Calculated properties

Task: estimate the r²SCAN result for wolframite-type gallium niobate (remark: doubtful).
Answer: directionally averaged hole effective mass (harmonic mean) 2.134 m_e

Task: estimate the r²SCAN result for Rb5Cl4I in C2/m (remark: doubtful).
Answer: directionally averaged hole effective mass (harmonic mean) 1.999 m_e

Q: What does r2SCAN+D3(BJ)-ATM give for Sr2In3GaO8 in R-3m (remark: doubtful)?
A: The directionally averaged hole effective mass (harmonic mean) is 1.927 m_e.

Q: What does GLLB-SC give for a sheet of Ga2SnI6 in R3 (2 layers)?
A: The directionally averaged hole effective mass (harmonic mean) is 6.334 m_e.